DFT results

Within DFT-r2SCAN, Zr2VSi (P4/nmm) is found to have a mass per unit volume of 6.04 g cm⁻³, a formation energy with respect to competing phases of 46 meV/atom, a cohesive energy per atom of 5.75 eV/atom and a total DOS at the Fermi energy of 0.76 per eV per atom.
GdIrO3 (P21/c) was studied in DFT-r2SCAN, where its mass per unit volume equals 9.92 g cm⁻³ and its cohesive energy per atom equals 6.10 eV/atom.